| Crystal | Space group | System | Functional | Remark | 900 K Seebeck coefficient when doped to 1e+18 carriers per cubic centimeter [uV/K] | 900 K Seebeck coefficient when doped to 1e+19 carriers per cubic centimeter [uV/K] | 900 K Seebeck coefficient when doped to 1e+20 carriers per cubic centimeter [uV/K] | 900 K Seebeck coefficient when doped to 1e+21 carriers per cubic centimeter [uV/K] |
|---|---|---|---|---|---|---|---|---|
| NbSe2Cl2 | P-1, #2 | electrons in the conduction band | r2SCAN + spin-orbit coupling | The undoped crystal's own electrons and holes change the coefficient by 10 μV/K or more up to 10¹⁸ per cm³ at 900 K, and the second set's often at heavier doping and lower temperature too. Those values hang on the gap, and on giving electrons and holes the same relaxation time. r2SCAN usually makes a gap too narrow. HSE06 gives these bands a gap of 1.87 eV | -592 | -551 | -355 | -153 |
| InScS3 | Cmc21, #36 | p-type transport | HSE06 + spin-orbit coupling | - | 621 | 424 | 233 | 98 |